The etch step (*O)3SiF + HF(g) + MeOH(g) → (*O)2SiF2 + *OH + CH3OH(g) (HF breaking the Si-O back bond, with MeOH as the proton's relay) on amorphous SiO2 slab terminated with OH at an areal density of 4.1 nm⁻² (central Si with r(Si–F) = 1.58 Å and r(Si–O) = 1.60, 1.61, 1.63 Å before reaction, scissile bond 1.63 Å, A_cell = 1.45 nm²) was studied in HSE06-D3(BJ)//r2SCAN+rVV10 (remark: one patch of a glass that a learned potential made; one site of one small amorphous model; the reference surface relaxed to a lower form; the surface is metastable, as it has a lower form), where its computed initial thin-slab band gap including surface states equals 7.35 eV, its vacuum-referenced highest occupied eigenvalue of the slab prior to the step equals -9.27 eV, its pre-reaction lowest unoccupied energy level of the slab with respect to vacuum equals -1.92 eV, its computed thin-slab band gap including surface states after the reaction step and removal of any gaseous product equals 7.46 eV, its E_HOMO of the reacted slab (E_vac = 0, any gas product removed) equals -9.34 eV and its lowest unoccupied energy level of the slab relative to vacuum after the reaction step and removal of any gaseous product equals -1.88 eV. Within r2SCAN+rVV10, the etch step (*Si)GeH3 → *SiH + GeH2(g) (GeH2 leaving; once the site has reacted with 2 H2) on H-terminated Si0.5Ge0.5(100)-(2×1) with one H per dimer atom (Ge site with initial bond lengths Ge–H 1.53, 1.53, 1.54 Å and Ge–Si 2.40 Å, 1.53 and 2.40 Å bonds cleaved, 1.22 nm² cell) (remark: its k-points omit Γ, so the gap may be too wide; may include the relief of strain in an etched pit; one random arrangement of the alloy) is found to have a computed thin-slab band gap including surface states after the reaction step and removal of any gaseous product of 1.83 eV. The reaction N-H* + SiH3(NsBu2) → N-SiH3* + HNsBu2 (first ligand exchange; NsBu2 = di-sec-butylamido) on β-Si3N4(0001) with 6.0 NH2 and 6.0 NH per nm² (1.50 nm² cell) was studied in HSE06-D3(BJ)//r2SCAN+rVV10, where its computed band gap of the thin slab before the reaction step (surface states included) equals 4.14 eV, its position of the slab's highest filled level on the vacuum scale prior to the reaction step equals -4.87 eV, its lowest unoccupied energy level of the starting slab with respect to vacuum equals -0.73 eV, its computed energy gap of the thin slab including surface states at the reaction's saddle point equals 4.10 eV, its computed thin-slab band gap including surface states after the reaction and removal of any gaseous product equals 4.34 eV and its post-reaction HOMO level of the slab relative to E_vac (any gaseous by-product removed) equals -5.15 eV. The etch step (*Ge)(*GeH)2GeF + HF(g) + H2O(g) → (*GeH)2GeF2 + *GeH + H2O(g) (HF breaking the Ge-Ge back bond, with H2O as the proton's relay) on Ge(110), with one H on each top Ge atom (1.36 nm² cell) was studied in HSE06-D3(BJ)//r2SCAN+rVV10 (remark: its k-points omit Γ, so the gap may be too wide), where its computed initial thin-slab band gap including surface states equals 2.48 eV, its vacuum-referenced highest occupied eigenvalue of the slab prior to the step equals -5.36 eV, its pre-reaction lowest unoccupied energy level of the slab with respect to vacuum equals -2.88 eV, its computed thin-slab band gap including surface states after the reaction step and removal of any gaseous product equals 2.49 eV, its E_HOMO of the reacted slab (E_vac = 0, any gas product removed) equals -5.75 eV and its lowest unoccupied energy level of the slab relative to vacuum after the reaction step and removal of any gaseous product equals -3.25 eV.